Computed values

Within r²SCAN on r²SCAN+rVV10 geometries, a Co atom (in C11H10Co2O5; bonded to 4 C and Co, and to 2 Mo of the surface) of the adsorbed product of the step CCTBA → CO* + C11H10Co2O5* (CCTBA dissociates at its Co-C bond) on bare Mo(110) (coverage 0.89 per nm²) (remark: the product may have lower forms) is found to have a Bader effective charge of cobalt in the ground state of 0.35 e, a final-state partial charge on Co from Bader analysis, including the charge of the core hole of 0.24 e and an increase in the adsorbate's Bader electron population with the core hole (an overestimate of the charge transfer) of 0.97.
A surface Co atom (bonded to 9 Co, and to Al of the adsorbate; 0.1 Å above the adsorbate-free surface's top heavy atom; one of 2 alike) beside intact adsorbed AlEt3 on bare Co(0001) surface (coverage 1.19 per nm²) was studied in r²SCAN on r²SCAN+rVV10 geometries (remark: partly dissociated, with a bond stretched by over 18%; at best metastable, as a reacted form is lower), where its Bader effective charge of cobalt in the ground state equals -0.04 e, its final-state partial charge on Co from Bader analysis, including the charge of the core hole equals -0.10 e, its site-resolved Co spin moment in the electronic ground state equals 1.78 Bohr magnetons, its local spin moment m$_{s}$(Co) with the core hole present equals 0.48 Bohr magnetons and its range (max − min) of Co 2p3/2 shifts over like atoms in the initial-state approximation equals 0.06 eV.